{"formula": "Sr5As3", "sg": "#193", "case": "substitutional germanium impurity at the arsenic site (Ge_As), 1 in 12", "xc": "DFT (PBEsol)", "substitution energy E_sub [eV]": 1.40}
{"formula": "TaNb5As2P4", "sg": "#1", "case": "substitutional titanium impurity at the tantalum site (Ti_Ta), 1 in 4", "xc": "r2SCAN+rVV10+SOC", "remark": "doubtful: it includes the strain energy of another functional's geometry", "substitution energy E_sub [eV]": -0.27}
{"formula": "L12 Fe3Pt", "sg": "Pm-3m", "case": "Cr substituting for Fe, 1 in 24", "xc": "PET-OMat-S (machine-learned potential)", "substitution energy E_sub [eV]": 0.06}
{"formula": "Pt7In", "sg": "#225", "case": "substitutional mercury impurity at the indium site (Hg_In), 1 in 4", "xc": "DFT (PBEsol)", "remark": "doubtful", "substitution energy E_sub [eV]": 1.31}
{"formula": "Ti3Pt", "sg": "#223", "case": "substitutional gold impurity at the platinum site (Au_Pt), 1 in 8", "xc": "DFT (PBEsol)", "substitution energy E_sub [eV]": 1.04}
{"formula": "MgAuBiTe3", "sg": "#11", "case": "substitutional sodium impurity at the magnesium site (Na_Mg), 1 in 4", "xc": "PBEsol+D3(BJ)", "remark": "doubtful: it includes the strain energy of another functional's geometry", "substitution energy E_sub [eV]": 0.14}
{"formula": "Sr3InRhO6", "sg": "#167", "case": "substitutional tin impurity at the rhodium site (Sn_Rh), 1 in 4", "xc": "r2SCAN-L", "remark": "doubtful: it includes the strain energy of another functional's geometry", "substitution energy E_sub [eV]": 0.26}
{"formula": "cubic double perovskite Sr2AlNbO6", "case": "substitutional selenium impurity at the aluminum site (Se_Al), 1 in 4", "xc": "r2SCAN-L", "remark": "doubtful: it includes the strain energy of another functional's geometry", "substitution energy E_sub [eV]": 10.39}
{"formula": "CaPt5Sb", "sg": "#2", "case": "substitutional tin impurity at the antimony site (Sn_Sb), 1 in 6", "xc": "DFT (PBEsol)", "substitution energy E_sub [eV]": -0.09}
{"formula": "Ti3CrAl2C2", "sg": "#156", "case": "substitutional zirconium impurity at the titanium site (Zr_Ti) (site 3 of 3), 1 in 12", "xc": "DFT (r2SCAN)", "substitution energy E_sub [eV]": 0.60}
{"formula": "monoclinic Ga2Se3", "case": "substitutional indium impurity at the gallium site (In_Ga) (site 2 of 2), 1 in 12", "xc": "DFT (PBEsol)", "substitution energy E_sub [eV]": 0.24}
{"formula": "ZnAl", "sg": "#123", "case": "substitutional magnesium impurity at the zinc site (Mg_Zn), 1 in 16", "xc": "DFT (PBEsol)", "substitution energy E_sub [eV]": 0.04}